Simulation summary

| Formula | Case | Method | Remark | Result |
|---|---|---|---|---|
| reaction Ru(cymene)(chd)* → Ru(cyclo[C(CH(CH2)(CH3))CHCHC(CH3)CHCH])(chd)* + H* on Ru(10-15) precovered with 5.9 O per nm² | 1.69 nm² cell, chd: 1,3-cyclohexadiene, cymene: p-cymene | harmonic transition-state theory on r²SCAN+rVV10//rev-vdW-DF2 | the same calculation in rev-vdW-DF2 missed its lab check on clean surfaces' barriers; the layer rearranges into a higher form than its reference, and a lower one may exist; the search may have missed a lower arrangement of the layer; may be too fast, as any rise to the separated fragments isn't counted | log10 of the reactive sticking coefficient at 300 °C, neglecting site blocking by the layer 0.0 |
| bond cleavage in CH₃CH₂OH* to yield CH₂CH₂OH* and H* on Mo(110) with an acetylacetonate adlayer of 2.3 ligands nm⁻² | 1.75 nm² cell, acac: acetylacetonate | harmonic transition-state theory on rev-vdW-DF2 | this method missed its lab check on clean surfaces' barriers; the layer has a lower arrangement that the search missed; any barrier to entering the layer is left out | log10 of the reactive sticking coefficient at 300 °C, neglecting site blocking by the layer -3.6 |
| reaction Ir(CH2CHCHCH2)(Cp)* → Ir(CH2CHCHCH2)* + (Cp)* on Ir(211) precovered with 7.7 NH per nm² | A = 1.82 nm² | harmonic transition-state theory on RPBE//rev-vdW-DF2 | any barrier to entering the layer is left out; may be too fast, as any rise to the separated fragments isn't counted | log10 of the reactive sticking coefficient at 300 °C, neglecting site blocking by the layer -31.1 |
| HCHO* → HCO* + H* on Rh(111) with 1.3 hfac ligands per nm² preadsorbed | 1.57 nm² cell, hfac: hexafluoroacetylacetonate | harmonic transition-state theory on RPBE//rev-vdW-DF2 | any barrier to entering the layer is left out | log10 of the reactive sticking coefficient at 300 °C, neglecting site blocking by the layer -1.9 |
| AlH(CH₃)₂* → Al(CH₃)₂* + H* over Al-terminated Al₃Ti(110) in the presence of 3.6 N(CH₃)₂ per nm² | A = 1.4 nm² | harmonic transition-state theory on optB88-vdW//rev-vdW-DF2 | the same calculation in rev-vdW-DF2 missed its lab check on clean surfaces' barriers; the layer rearranges into a higher form than its reference, and a lower one may exist; any barrier to entering the layer is left out; only an estimate, as no saddle converged | log10 of the reactive sticking coefficient at 300 °C, neglecting site blocking by the layer 0.0 |
| reaction Ni(CH2CHCH2)(Cp)* → Ni(CH2CCH2)(Cp)* + H* on Ni-terminated δ-Ni2Si(100) (axes b < a < c) precovered with 5.7 CH3 per nm² | A = 1.05 nm² | harmonic transition-state theory on optB88-vdW//rev-vdW-DF2 | the same calculation in rev-vdW-DF2 missed its lab check on clean surfaces' barriers; the layer rearranges into a higher form than its reference, and a lower one may exist; any barrier to entering the layer is left out; may be too fast, as any rise to the separated fragments isn't counted | log10 of the reactive sticking coefficient at 300 °C, neglecting site blocking by the layer -3.9 |
| SiH₃CH₃* → SiH₂CH₃* + H* over Si-terminated NbSi₂(101̄2) in the presence of 7.8 CH₃ per nm² | A = 1.53 nm² | harmonic transition-state theory on RPBE//rev-vdW-DF2 | the barrier may be far too high, as the path may not begin at the reactant's lowest pose; the surface itself rearranges; the layer rearranges into a higher form than its reference, and a lower one may exist; may include a further rebuilding of the surface; any barrier to entering the layer is left out | log10 of the reactive sticking coefficient at 300 °C, neglecting site blocking by the layer -15.5 |
| Al(CH₃)₂Cl(ad) → Al(CH₃)₂(ad) + Cl(ad) on NiAl(110) (Al/Ni-terminated) with dmap precoverage 2.4 nm⁻² | 1.64 nm² cell, dmap: 1-dimethylamino-2-propoxide | harmonic transition-state theory on rev-vdW-DF2 | this method missed its lab check on clean surfaces' barriers; the layer has a lower arrangement that the search missed; any barrier to entering the layer is left out; may be too fast, as any rise to the separated fragments isn't counted | log10 of the reactive sticking coefficient at 300 °C, neglecting site blocking by the layer -2.7 |
| the reaction Sc(Me-amd)Cp2* → Sc(Me-amd)(Cp)* + (Cp)* on Al/Sc-terminated Al3Sc(111) precovered with 10.3 Sc per nm² | 2.03 nm² cell, Me-amd: N,N'-dimethylacetamidinate | harmonic transition-state theory on RPBE//rev-vdW-DF2 | the path may rise further; only an estimate, as no saddle converged; may be too fast, as any rise to the separated fragments isn't counted | log10 γ at 300 °C, γ = reaction probability per gas-surface collision 0.0 |
| SiCl₂SiCl₃–Cl bond-breaking step Si₂Cl₆* → SiCl₂SiCl₃* + Cl* on Si-terminated t-MoSi₂(112) with 3.2 N(CH₃)₂ nm⁻² preadsorbed | A = 1.24 nm² | harmonic transition-state theory on RPBE//rev-vdW-DF2 | the barrier may be too low, as DFT didn't follow the whole path; may be too fast, as any rise to the separated fragments isn't counted | log10 of the reactive sticking coefficient at 300 °C, neglecting site blocking by the layer -15.8 |
| reaction Si2Cl6* → 2 SiCl3* on Si-terminated PtSi(011) (axes b < a < c) precovered with 5.7 Cl per nm² | A = 1.58 nm² | harmonic transition-state theory on r²SCAN+rVV10//rev-vdW-DF2 | the same calculation in rev-vdW-DF2 missed its lab check on clean surfaces' barriers; the layer rearranges into a higher form than its reference, and a lower one may exist; a lower path, on which other bonds change too, may exist; may be too fast, as any rise to the separated fragments isn't counted | log10 of the reactive sticking coefficient at 300 °C, neglecting site blocking by the layer -37.4 |